| compound | system | method | remark | change from the bulk in the spacing between cation layers 1 and 2 (counted from the surface, mean of both faces) [%] | change from the bulk in the spacing between cation layers 2 and 3 (counted from the surface, mean of both faces) [%] |
|---|---|---|---|---|---|
| nonpolar o-phase (Pbcn) ZrO2 (111) film with 4 layers of metal ions and vacuum on both sides | indexing cell: 5.0 × 5.6 × 5.2 Å, adsorbates: none | r2SCAN+rVV10 | this method missed its lab check; the Pbcn crystal isn't quite a minimum; it may have no barrier to the lower form; only metastable | 0.4 | 0.8 |